Calculated properties

Q: What does r2SCAN+rVV10 give for perovskite SrTiO3 with 3 Sr replaced by Ba in a supercell of 8 formula units (one quasi-random cell, stress-free, space group Cm, pseudocubic axes a ≤ b ≤ c) (remark: this method missed its lab check; the cell is polar, so this may be a frozen ferroelectric's response; omits the quantum motion that keeps real SrTiO3 non-polar)?
A: The frequency of the soft mode polarized along b is 102 cm⁻¹ and the ω_soft (E ∥ c) is 102 cm⁻¹.

Q: What does harmonic transition-state theory on optB88-vdW//rev-vdW-DF2 give for the loss of one H atom from adsorbed N2H4 to the Mo(321) surface, leaving NH2NH* and H*, at a CH2CHCH2 precoverage of 2.7 per nm² (1.11 nm² cell) (remark: the same calculation in rev-vdW-DF2 missed its lab check on clean surfaces' barriers)?
A: The log10(k_rev/s⁻¹) at 300 °C, per site at unit coverages is 1.2.

Q: What does ωB97X-V give for the activated complex in the gas-phase protolytic reaction between WHBr4 and H2 that yields WH2Br3 and HBr (doublet path)?
A: The magnitude of the imaginary vibrational frequency is 600 cm⁻¹, the length of the additional W-H bond between the two reactants is 2.01 Å, the Mayer bond order of the additional W–H bond between the two reactants is 0.21, the sum of Hirshfeld charges on the atoms of the first reactant is -0.06 e and the net spin population (α − β) on the first reactant moiety is 0.99.

Task: estimate the PBEsol on HSE06 geometries result for the vacancy–S complex (Vac_O–S_O) in alpha-quartz SiO2 (P3221, no. 154) (charge +1, spin 1/2, about C1 symmetry, nucleus: S with 2 Si at 2.10 Å, part of the defect, 2.1 Å from the atom with the most spin) (remark: this charge is never the stable one).
Answer: atomic spin population (Voronoi partitioning) 0.109 electrons

Q: What does ωB97M-V//ωB97X-D3(BJ) give for the gas-phase Ti(CH3)Cl3···AlI3 adduct formed prior to ligand exchange to TiCl3I and Al(CH3)I2 (singlet) (remark: not checked against measurements)?
A: The enthalpy minus the summed enthalpies of the isolated reactants, all at 298 K is -57.7 kJ mol⁻¹.

Task: estimate the result of a mean-field microkinetic model on optB88-vdW//rev-vdW-DF2 (worse than guessing on published processes) for MoBr4/Si2Cl6/H2 thermal ALD of MoSi2 on Mo/Si-terminated tetragonal MoSi2(110) (doses: 10 Pa for 2 s then 100 Pa for 10 s then 100 Pa for 10 s, with 5 s purges) (remark: this model missed its lab check; growth from the precursor alone may be false; some by-products' volatility is assumed; a dose's limit may be the assumed depth at some temperatures; near this end, the outcome rests on a by-product's vapour pressure, which is very unsure).
Answer: highest temperature of the ALD window, scanned from 50 to 400 °C 400 °C

Q: What does r2SCAN+rVV10 give for a parallel-stacked MgCl2 (top)/PtSe2 (bottom) bilayer in the AbC AbC configuration (sites lettered from the bottom, anions in capitals, strained to a common lattice) (remark: not checked against measurements)?
A: The highest valence-band energy minus the top-side vacuum energy, at 0.10 of the way from the Γ point to the K point is -5.705 eV, the projected weight of the highest-energy valence band state on layer 1 from the bottom is 100 %, the projected weight of the highest-energy valence band state on layer 2 from the bottom is 0.00 %, the conduction band minimum (CBM) relative to the top-side vacuum level, at 0.44 of the way from Γ to M is -4.152 eV, the layer-resolved CBM weight (layer 1, numbered bottom to top) is 99 % and the layer-resolved CBM weight (layer 2, numbered bottom to top) is 1 %.

Task: estimate the PBEsol on HSE06 geometries result for Fe on Ga's site next to interstitial Li in wurtzite GaN (P63mc) (charge 0, spin 2, about Cs symmetry, nucleus: Ga with 4 N at 1.91 to 1.96 Å, 3.15 Å from the atom with the most spin, mean of 2 alike).
Answer: ⁶⁹Ga nuclear quadrupole coupling eQV_zz/h -7.47 MHz and atomic spin population (Voronoi partitioning) 0.011 electrons

Task: estimate the DD-PBE0 on HSE06 geometries result for the S–C complex (S_N–C_B) in c-BN (charge +1, spin 1/2, about C3v symmetry, nucleus: S with 3 B at 1.77 Å and 1 C at 1.99 Å, part of the defect, 1.99 Å from the atom with the most spin) (remark: the isotropic part lacks core polarization).
Answer: isotropic hyperfine parameter a for ³³S 156 MHz and dipolar part T of the ³³S hyperfine tensor (A∥ = A_iso + 2T) 16.4 MHz

Task: estimate the rev-vdW-DF2 result for HCOOH(ads) on CH2CHCH2-precovered Rh(211) with a CH2CHCH2 areal density of 2.8 × 10^14 cm⁻² (1.07 nm² cell) (remark: this method missed its lab check on clean surfaces).
Answer: adsorption energy E_ads (negative = bound) -0.59 eV and weakening of adsorption relative to the clean surface (positive if weaker) 0.41 eV

Task: estimate the B3LYP-D4/C-PCM with no outer waters result for [Al(C3H2O4)3]³⁻ dissolved in water (octahedral, singlet, ligand bound by 6 carboxyl O; ligand, in any protonation state: malonate).
Answer: harmonic wavenumber of the highest-frequency mode 3156 cm⁻¹

Q: What does r2SCAN-D4/SMD//B3LYP-D4 give for the aqueous cleavage of the Ti-N bond of Ti(OH)3-NHTi(OH)3 (a cluster model of the oxidised surface of a nitride of Ti) by acid hydrolysis with H3O⁺ (3 further explicit waters, etchant at 1 mol/L, hydrolysis) (remark: this method missed its lab check; rough, as its top isn't a saddle; the metal has fewer neighbors than in many solids, so may react far more easily than its film; the metal may hold too few waters; ωB97M-V's barriers on metals are below measured ones; forms with a further bridge, which can be much lower, were left out)?
A: The Gibbs free energy barrier at 25 °C (largest rise from the reactants or any preceding minimum) is 27.8 kJ mol⁻¹ and the log10 k (Eyring, per bond, k in s⁻¹, 25 °C, 1 M etchant) is 7.9.

Task: estimate the HSE result for the Y–N complex (Y_Hf–N_O) in ferroelectric orthorhombic HfO2 (in its lowest form at each charge) (remark: the supercell may bias an open shell's anisotropy; not checked against measurements).
Answer: defect level E(+1/0) − Ev, hydrostatic strain with ΔV/V₀ = -1.5% 1.954 eV, defect level E(+1/0) − Ev, hydrostatic strain with ΔV/V₀ = +1.5% 2.003 eV, CTL (+1/0) referenced to the valence band edge, -2% in-plane biaxial strain on (001) 1.848 eV, CTL (+1/0) referenced to the valence band edge, +2% in-plane biaxial strain on (001) 2.078 eV, (+1/0) charge transition level above the VBM at -1% strain under uniaxial stress along [100] 1.927 eV and (+1/0) charge transition level above the VBM at +1% strain under uniaxial stress along [100] 2.023 eV

Q: What does HSE give for a vanadium atom occupying a Zn lattice site in B4 ZnO (in its lowest form at each charge) (remark: not checked against measurements)?
A: The variation in defect formation energy with Fermi level at the top of the valence band, charge state +2, isotropic volume change of -1.5% is 86 meV, the variation in defect formation energy with Fermi level at the top of the valence band, charge state +2, isotropic volume change of +1.5% is -87 meV, the strain-induced shift in formation energy under -2% in-plane biaxial strain on (001), q = +2, EF = E_VBM is 188 meV, the strain-induced shift in formation energy under +2% in-plane biaxial strain on (001), q = +2, EF = E_VBM is -218 meV, the change in defect formation energy at -1% strain under uniaxial stress along [100] for charge state +2, most favorable orientation, Fermi level at the VBM is 57 meV and the change in defect formation energy at +1% strain under uniaxial stress along [100] for charge state +2, most favorable orientation, Fermi level at the VBM is 0 meV.

Q: What does ωB97X-D3(BJ) give for the gas-phase ligand-exchange reaction Ta(CH3)3Cl2 + Ga(CH3)3 → Ta(CH3)4Cl + Ga(CH3)2Cl?
A: The entropy change of the reaction at 298 K and 1 bar is 18.2 J/(mol K) and the zero-point energy correction to the reaction enthalpy is -1.3 kJ mol⁻¹.

Task: estimate the optB86b-vdW on r2SCAN geometries result for Mn migration by the vacancy mechanism in RhSi (Pnma) (on Rh's site, paired with a vacancy of Rh, axes b < a < c) (remark: not checked against measurements; an upper bound; activation energies built on it missed their lab check).
Answer: Em along [010] 2.68 eV, upper limit of the migration energy within the (001) plane 2.87 eV, Em (3D), upper bound 3.37 eV and E_saddle,max (solute hops) − E_min (solute–vacancy pair) 2.20 eV